Computed values

Task: estimate the DFT-LDA result for GaAl4P4As [R3m].
Answer: hole mass (harmonic mean over directions) 0.309 m_e

Task: estimate the DFT (PBEsol) result for AuAg(11-20) surface [P-6m2] (film thickness 10.2 Å) (remark: doubtful: it includes the strain energy of another functional's geometry).
Answer: surface energy 1.5 J/m²

Task: estimate the DFT-LDA result for the (001) surface of C54 TiSi2 [Fddd] (4.3 Å film).
Answer: density of states within about 0.2 eV of the Fermi level 0.775 states/eV per atom

Task: estimate the DFT (PBE) result for TiS2 [Pca21].
Answer: lattice constant a 6.080 Å, lattice constant b 5.883 Å, lattice constant c 5.879 Å, density 3.537 g/cm³, mean distance to the nearest neighbour 2.374 Å and shortest distance between two atoms 2.313 Å
When TiS2 (hexagonal, P-3m1) is measured, the density is 3.22 g/cm³.